r²SCAN with HSE06 band edges gives a substitutional lithium impurity at the strontium site in SrCu2O4 (space group I4_1/a) a (+/-) CTL above the VBM of 0.89 eV and a (+/-) CTL below the CBM of 1.42 eV. HSE gives a substitutional zirconium impurity at the yttrium site in hexagonal YInO3 (space group P6_3cm) (Wyckoff position 2a (0, 0, 0)) a (+/0) CTL above the VBM of 3.56 eV and a (+/0) CTL below the CBM of 0.03 eV. HSE gives F on O's site next to Lu on Hf's site in monoclinic HfO2 (space group P21/c) (remark: at or just beyond a band edge in HSE06) a (-/2-) CTL above the VBM of 5.79 eV and a (-/2-) CTL below the CBM of -0.10 eV. r²SCAN with HSE06 band edges predicts that a substitutional chlorine impurity at the sulfur site in tetragonal chalcocite (Cu2S) has a (+/0) CTL above the VBM of 1.56 eV, a (+/0) CTL below the CBM of 0.17 eV, a (0/-) CTL above the VBM of 1.71 eV and a (0/-) CTL below the CBM of 0.02 eV.